First-principles data

Rh$_3$Nb$_3$Ti$_2$C (P6$_3$/mcm)
functional: r2SCAN
density: 8.69 g/cm³
cohesive energy: 6.40 eV/atom
states at Fermi level: 0.85 per eV per atom

MgCa$_2$Sb$_2$ (Cmc2$_1$), no spin
functional: r2SCAN
density: 3.84 g/cm³
cohesive energy: 3.26 eV/atom

Rh$_2$NpSi$_2$ (Fmmm)
functional: PBE
density: 9.53 g/cm³
energy above competing phases: 171 meV/atom
cohesive energy: 5.77 eV/atom
states at Fermi level: 0.57 per eV per atom

RuCaSr$_2$O$_6$ (P2$_1$/c)
functional: r2SCAN
density: 5.03 g/cm³
cohesive energy: 5.31 eV/atom
states at Fermi level: 0.47 per eV per atom

FeS (P4$_2$/mnm)
functional: r2SCAN
density: 3.87 g/cm³
energy above competing phases: 44 meV/atom
cohesive energy: 4.31 eV/atom
states at Fermi level: 0.73 per eV per atom
observed: FeS (phase not stated): cohesive energy = 792 kJ/mol (heats of formation); FeS (troilite, P-62c): density = 4.841 g/cm³ (single crystal, X-ray density from cell, ideal FeS composition, X-ray diffraction)

ZrCu$_2$Cs$_2$S$_4$ (P4$_2$/mcm)
functional: r2SCAN
density: 4.33 g/cm³
energy above competing phases: 47 meV/atom
cohesive energy: 4.22 eV/atom

ReV$_3$ (Fm$\bar{3}$m)
functional: r2SCAN
density: 10.46 g/cm³
energy above competing phases: 0 meV/atom
cohesive energy: 5.70 eV/atom
states at Fermi level: 0.96 per eV per atom

Al$_4$Ru$_5$Ce (C2/m), no spin
functional: r2SCAN
density: 8.64 g/cm³
cohesive energy: 5.61 eV/atom
states at Fermi level: 0.313 per eV per atom

SnPtY (I4$_1$md)
functional: r2SCAN
density: 9.39 g/cm³
energy above competing phases: 197 meV/atom
cohesive energy: 5.34 eV/atom
states at Fermi level: 0.61 per eV per atom

BiAsO$_4$ (I4$_1$/amd)
functional: r2SCAN
density: 6.76 g/cm³
cohesive energy: 4.17 eV/atom
observed: BiAsO4 (monoclinic, P21/c): density = 7.14 g/cm³ (298 K)

K4CoO2F3 (P4/nmm)
functional: r2SCAN
density: 2.97 g/cm³
energy above competing phases: 8 meV/atom
cohesive energy: 3.99 eV/atom

AuBiTe$_2$ (P6$_3$/mmc)
functional: r²SCAN+rVV10
density: 7.17 g/cm³
cohesive energy: 2.83 eV/atom

KPtBe2 (R-3m)
functional: r²SCAN+rVV10
density: 5.36 g/cm³
energy above competing phases: 202 meV/atom
cohesive energy: 3.97 eV/atom
states at Fermi level: 0.36 per eV per atom

CuCsO$_2$ (Cmcm)
functional: PBE
density: 4.14 g/cm³
energy above competing phases: -139 meV/atom
cohesive energy: 3.62 eV/atom

ScCuBeP2 (P3m1)
functional: r2SCAN
density: 3.99 g/cm³
energy above competing phases: -29 meV/atom
cohesive energy: 4.55 eV/atom
states at Fermi level: 0.05 per eV per atom

Mn$_4$MgO$_5$ (I$\bar{4}$m2)
functional: PBE
density: 4.27 g/cm³
energy above competing phases: 39 meV/atom
cohesive energy: 4.90 eV/atom

Cs7Rb(PF6)8 (R-3)
functional: r²SCAN0
density: 3.44 g/cm³
energy above competing phases: -1 meV/atom

TcAgCl$_6$ (R$\bar{3}$)
functional: r²SCAN+rVV10
density: 3.89 g/cm³
energy above competing phases: -1 meV/atom
cohesive energy: 3.07 eV/atom
states at Fermi level: 0.52 per eV per atom

LaAuAs2 (P21/m)
functional: r2SCAN
density: 8.86 g/cm³
energy above competing phases: 9 meV/atom
cohesive energy: 4.20 eV/atom
states at Fermi level: 0.13 per eV per atom

Na$_2$Al$_2$O$_7$B$_2$ (Cm)
functional: r²SCAN+rVV10
density: 2.52 g/cm³
cohesive energy: 6.04 eV/atom
observed: Na2Al2O7B2 (trigonal, P-31c): density = 2.532 g/cm³ (powder, calculated from X-ray cell, X-ray Rietveld refinement)

AlGaY (Pnma)
functional: r2SCAN
density: 5.02 g/cm³
energy above competing phases: 28 meV/atom
cohesive energy: 4.17 eV/atom
states at Fermi level: 0.56 per eV per atom

LiNiZn2 (Fm-3m)
functional: r2SCAN
density: 6.70 g/cm³
energy above competing phases: 2 meV/atom
cohesive energy: 2.52 eV/atom
states at Fermi level: 0.37 per eV per atom

VO (P6$_3$/mmc)
functional: r²SCAN+U
density: 5.57 g/cm³
observed: VO (rock-salt, Fm-3m): density = 5.758 g/cm³ (287 K)

VCaCs$_2$Cl$_6$ (Fm$\bar{3}$m)
functional: PBE
density: 3.25 g/cm³
energy above competing phases: 45 meV/atom
cohesive energy: 3.66 eV/atom

La$_3$Sb$_2$As (P$\bar{3}$m1)
functional: r2SCAN
density: 6.09 g/cm³
energy above competing phases: 15 meV/atom
cohesive energy: 4.91 eV/atom
states at Fermi level: 0.057 per eV per atom

Ti$_2$MnI$_6$ (P$\bar{3}$1m)
functional: r²SCAN+U+rVV10
density: 4.90 g/cm³
energy above competing phases: 0 meV/atom

Pd$_3$RhFe$_4$ (C2/m)
functional: r2SCAN
density: 9.81 g/cm³
energy above competing phases: 49 meV/atom
cohesive energy: 4.67 eV/atom
states at Fermi level: 0.67 per eV per atom

triclinic SmBO$_3$
functional: r2SCAN
density: 5.88 g/cm³
energy above competing phases: -74 meV/atom

Sb (P6$_3$/mmc)
functional: PBE
density: 7.36 g/cm³
energy above competing phases: 284 meV/atom
cohesive energy: 2.41 eV/atom
states at Fermi level: 0.67 per eV per atom
observed: Sb (R-3m): cohesive energy = 262.3 kJ/mol, or 2.719 eV per atom (sublimation enthalpy at 298 K); Sb (rhombohedral, R-3m): density = 6.7 g/cm³ (293 K)

BeEuSi (P6$_3$/mmc)
functional: r2SCAN
density: 5.33 g/cm³
cohesive energy: 4.01 eV/atom
states at Fermi level: 0.84 per eV per atom

LuFe4As2 (P42/mnm)
functional: r2SCAN
density: 8.76 g/cm³
cohesive energy: 4.51 eV/atom
states at Fermi level: 0.436 per eV per atom

MnNiS$_2$ (P$\bar{3}$m1)
functional: r2SCAN
density: 4.54 g/cm³
cohesive energy: 4.10 eV/atom